DFT results

With MACE-MPA-0 (machine-learned potential), we obtain for TaNiCo3Cu in R3m a shear modulus (Hill average) of 80.30 GPa, a Young's modulus (Hill average) of 216.2 GPa, a highest zone-centre vibration of the computed cell of 377.7 cm⁻¹, an energy of mixing from TaNiCu4 and TaNiCo4 in the F-43m structure of 47.84 meV/atom, a Poisson's ratio (Hill average) of 0.346 and a longitudinal speed of sound in a polycrystal of 5.597 km/s.
With PBEsol, we obtain for LaO in Fm-3m a shear modulus (Hill average) of 71.23 GPa, a Young's modulus (Hill average) of 183.0 GPa, an elastic constant C11 of 288.1 GPa, an elastic constant C12 of 68.17 GPa, an elastic constant C44 of 52.89 GPa and a highest zone-centre vibration of the computed cell of 347.7 cm⁻¹.
With SevenNet-0 (machine-learned potential), we obtain for WGaS4 in C2/m a shear modulus (Hill average) of 27.96 GPa, a Young's modulus (Hill average) of 73.32 GPa, a highest zone-centre vibration of the computed cell of 416.6 cm⁻¹, a Poisson's ratio (Hill average) of 0.311, a longitudinal speed of sound in a polycrystal of 4.419 km/s and a transverse speed of sound in a polycrystal of 2.314 km/s.
Calculations on NbV5Sn2 in P-4m2 with PET-OMat-S (machine-learned potential) yield a shear modulus (Hill average) of 39.08 GPa, a Young's modulus (Hill average) of 107.4 GPa, an elastic constant C11 of 212.8 GPa, an elastic constant C12 of 89.48 GPa, an elastic constant C13 of 110.5 GPa and an elastic constant C33 of 238.6 GPa.
With PBEsol, we obtain for HfGeO4 in C222_1 a shear modulus (Hill average) of 18.36 GPa, a Young's modulus (Hill average) of 51.10 GPa, a Poisson's ratio (Hill average) of 0.392, a longitudinal speed of sound in a polycrystal of 5.458 km/s and a transverse speed of sound in a polycrystal of 2.299 km/s.
Calculations on In3GaAl2Sb6 in P-4m2 with PET-OMAD-S+D3(BJ) (machine-learned potential) yield a shear modulus (Hill average) of 23.42 GPa, a Young's modulus (Hill average) of 60.83 GPa, an elastic constant C11 of 89.00 GPa, an elastic constant C12 of 22.44 GPa, an elastic constant C13 of 40.17 GPa and an elastic constant C33 of 69.92 GPa.
Calculations on CsLaTe2 in R3m with MACE-MPA-0+D3(BJ) (machine-learned potential) yield a shear modulus (Hill average) of 14.44 GPa, a Young's modulus (Hill average) of 36.67 GPa, an elastic constant C11 of 44.92 GPa, an elastic constant C12 of 17.30 GPa, an elastic constant C13 of 16.05 GPa and an elastic constant C33 of 50.21 GPa.
Calculations on CdGePSb in I2_12_12_1 with PBEsol yield a shear modulus (Hill average) of 25.75 GPa, a Young's modulus (Hill average) of 67.10 GPa, a Poisson's ratio (Hill average) of 0.303, a longitudinal speed of sound in a polycrystal of 4.129 km/s, a transverse speed of sound in a polycrystal of 2.195 km/s and an elastic Debye temperature of 245.8 K.
Calculations on CdO in Pm-3n with r2SCAN yield a shear modulus (Hill average) of 12.93 GPa, a Young's modulus (Hill average) of 36.96 GPa, an elastic constant C11 of 122.2 GPa, an elastic constant C12 of 68.64 GPa and an elastic constant C44 of 7.57 GPa.
Calculations on Ca2PtPd in P4/mmm with PET-OMat-S (machine-learned potential) yield a shear modulus (Hill average) of 23.47 GPa, a Young's modulus (Hill average) of 62.59 GPa, an elastic constant C11 of 93.35 GPa, an elastic constant C12 of 57.89 GPa, an elastic constant C13 of 49.06 GPa and an elastic constant C33 of 73.64 GPa.
With PET-OMAD-S (machine-learned potential), we obtain for Ti3Ag2Ga in P4/mmm a shear modulus (Hill average) of 41.42 GPa, a Young's modulus (Hill average) of 111.2 GPa, an elastic constant C11 of 150.8 GPa, an elastic constant C12 of 96.93 GPa, an elastic constant C13 of 99.04 GPa and an elastic constant C33 of 171.1 GPa.
Calculations on NiZn2Si in I-4m2 with PET-OMat-S (machine-learned potential) yield a shear modulus (Hill average) of 19.38 GPa, a Young's modulus (Hill average) of 55.04 GPa, an elastic constant C11 of 179.0 GPa, an elastic constant C12 of 88.87 GPa, an elastic constant C13 of 79.57 GPa and an elastic constant C33 of 178.1 GPa.
With PET-MAD-S 1.6+D3(BJ) (machine-learned potential), we obtain for ordered Mg0.2Zn0.8S0.8Te0.2 in R3m a shear modulus (Hill average) of 28.25 GPa, a Young's modulus (Hill average) of 74.21 GPa, an elastic constant C11 of 106.2 GPa, an elastic constant C12 of 49.56 GPa, an elastic constant C13 of 40.84 GPa and an elastic constant C33 of 121.7 GPa.
Calculations on OsAs4 in C222_1 with PET-OMat-S (machine-learned potential) yield a shear modulus (Hill average) of 60.31 GPa, a Young's modulus (Hill average) of 153.5 GPa, a Poisson's ratio (Hill average) of 0.272, a longitudinal speed of sound in a polycrystal of 4.827 km/s, a transverse speed of sound in a polycrystal of 2.700 km/s and an elastic Debye temperature of 331.5 K.
With PET-MAD-S 1.6 (machine-learned potential), we obtain for HfPbGe2O8 in Cmm2 a shear modulus (Hill average) of 100.6 GPa, a Young's modulus (Hill average) of 259.3 GPa, a Poisson's ratio (Hill average) of 0.289, a longitudinal speed of sound in a polycrystal of 6.452 km/s, a transverse speed of sound in a polycrystal of 3.516 km/s and an elastic Debye temperature of 521.8 K.
With Stillinger-Weber (force field), we obtain for HgZn2S3 in R3m a shear modulus (Hill average) of 26.96 GPa, a Young's modulus (Hill average) of 73.20 GPa, an elastic constant C11 of 128.0 GPa, an elastic constant C12 of 66.81 GPa, an elastic constant C13 of 63.99 GPa and an elastic constant C33 of 126.5 GPa.
Calculations on Sc2AsSe in P4/mmm with PET-OMAD-S (machine-learned potential) yield a shear modulus (Hill average) of 52.11 GPa, a Young's modulus (Hill average) of 131.5 GPa, an elastic constant C11 of 153.0 GPa, an elastic constant C12 of 92.67 GPa, an elastic constant C13 of 27.99 GPa and an elastic constant C33 of 224.0 GPa.
Calculations on Ca2Ni3Au in R-3m with PET-OMat-S (machine-learned potential) yield a shear modulus (Hill average) of 40.90 GPa, a Young's modulus (Hill average) of 107.1 GPa, an elastic constant C11 of 146.8 GPa, an elastic constant C12 of 62.33 GPa, an elastic constant C13 of 66.79 GPa and an elastic constant C33 of 157.7 GPa.
Calculations on Zr2Fe2Sn in Cmmm with MACE-MPA-0 (machine-learned potential) yield a shear modulus (Hill average) of 38.30 GPa, a Young's modulus (Hill average) of 102.4 GPa, a Poisson's ratio (Hill average) of 0.337, a longitudinal speed of sound in a polycrystal of 4.541 km/s, a transverse speed of sound in a polycrystal of 2.254 km/s and an elastic Debye temperature of 286.4 K.
Calculations on half-Heusler NbIrGe with PBEsol yield a shear modulus (Hill average) of 80.22 GPa, a Young's modulus (Hill average) of 213.3 GPa, an elastic constant C11 of 288.3 GPa, an elastic constant C12 of 168.4 GPa and an elastic constant C44 of 97.50 GPa.
With PET-OMAD-S (machine-learned potential), we obtain for TaWMoRu in F-43m a shear modulus (Hill average) of 101.0 GPa, a Young's modulus (Hill average) of 269.1 GPa, an elastic constant C11 of 387.3 GPa, an elastic constant C12 of 208.1 GPa, an elastic constant C44 of 109.3 GPa and a Poisson's ratio (Hill average) of 0.333.
Calculations on ordered In0.25Al0.75Te0.25Se0.75 in Cm with HSE06+D3(BJ) yield a shear modulus (Hill average) of 19.55 GPa, a Young's modulus (Hill average) of 48.89 GPa, a highest zone-centre vibration of the computed cell of 444.3 cm⁻¹ and a Poisson's ratio (Hill average) of 0.251.
Calculations on TiPtAuLi in I-4m2 with PET-MAD-S 1.6 (machine-learned potential) yield a shear modulus (Hill average) of 20.29 GPa, a Young's modulus (Hill average) of 57.77 GPa, an elastic constant C11 of 168.4 GPa, an elastic constant C12 of 88.98 GPa, an elastic constant C13 of 121.3 GPa and an elastic constant C33 of 136.5 GPa.
Calculations on Sn2PbSi5 in Cm with LDA yield a shear modulus (Hill average) of 45.01 GPa, a Young's modulus (Hill average) of 111.0 GPa, a highest zone-centre vibration of the computed cell of 488.0 cm⁻¹, a Poisson's ratio (Hill average) of 0.233, a longitudinal speed of sound in a polycrystal of 5.099 km/s and a transverse speed of sound in a polycrystal of 3.008 km/s.
With MACE-MPA-0 (machine-learned potential), we obtain for TaRhCu2 in I-4m2 a shear modulus (Hill average) of 70.05 GPa, a Young's modulus (Hill average) of 188.8 GPa, an elastic constant C11 of 262.1 GPa, an elastic constant C12 of 190.1 GPa, an elastic constant C13 of 170.8 GPa and an elastic constant C33 of 268.7 GPa.
Calculations on Zn2In in Cmcm with HSE06 (remark: doubtful: the cell is unstable against strain in DFT) yield a shear modulus (Hill average) of 17.22 GPa, a Young's modulus (Hill average) of 46.86 GPa, a Poisson's ratio (Hill average) of 0.361, a longitudinal speed of sound in a polycrystal of 3.306 km/s, a transverse speed of sound in a polycrystal of 1.542 km/s and an elastic Debye temperature of 194.5 K.
Calculations on TaPtSi in P6_3mc with PET-OMat-S (machine-learned potential) yield a shear modulus (Hill average) of 56.70 GPa, a Young's modulus (Hill average) of 155.0 GPa, an elastic constant C11 of 291.8 GPa, an elastic constant C12 of 194.6 GPa, an elastic constant C13 of 141.3 GPa and an elastic constant C33 of 235.7 GPa.
With LDA, we obtain for AgCd2GaSe4 in I-42m a shear modulus (Hill average) of 18.35 GPa, a Young's modulus (Hill average) of 50.02 GPa, an elastic constant C11 of 76.70 GPa, an elastic constant C12 of 54.21 GPa, an elastic constant C13 of 53.31 GPa and an elastic constant C33 of 73.41 GPa.
With PET-OMat-S (machine-learned potential), we obtain for Mn3Zn2Al in Cmmm a shear modulus (Hill average) of 67.10 GPa, a Young's modulus (Hill average) of 164.4 GPa, a Poisson's ratio (Hill average) of 0.225, a longitudinal speed of sound in a polycrystal of 5.339 km/s, a transverse speed of sound in a polycrystal of 3.179 km/s and an elastic Debye temperature of 440.6 K.
Calculations on Na2ThSnS4 in P2/m with PET-MAD-S 1.6 (machine-learned potential) yield a shear modulus (Hill average) of 26.95 GPa, a Young's modulus (Hill average) of 66.53 GPa, a Poisson's ratio (Hill average) of 0.234, a longitudinal speed of sound in a polycrystal of 4.173 km/s, a transverse speed of sound in a polycrystal of 2.459 km/s and an elastic Debye temperature of 279.5 K.
Calculations on LiOsF6 in P312 with GAM yield a shear modulus (Hill average) of 14.75 GPa, a Young's modulus (Hill average) of 37.64 GPa, an elastic constant C11 of 47.33 GPa, an elastic constant C12 of 16.76 GPa, an elastic constant C13 of 16.00 GPa and an elastic constant C33 of 61.38 GPa.
With PET-OMAD-S (machine-learned potential), we obtain for In4P2NSb in Pmm2 a shear modulus (Hill average) of 28.13 GPa, a Young's modulus (Hill average) of 73.70 GPa, a highest zone-centre vibration of the computed cell of 473.7 cm⁻¹, an energy of mixing from In4N3Sb and In4P3Sb in the Pmm2 structure of 30.79 meV/atom, a Poisson's ratio (Hill average) of 0.310 and a Vickers hardness (empirical estimate) of 4.248 GPa.